Co<sub>2</sub>NiMoO<sub>6</sub> (#146)
functional: DFT (r2SCAN)
remark: doubtful: the run may have ended in a false, metastable or unconverged electronic or spin state
net magnetization: 0.59 μB per atom

IrCo<sub>8</sub> (#139)
functional: DFT (r2SCAN)
net magnetization: 1.79 μB per atom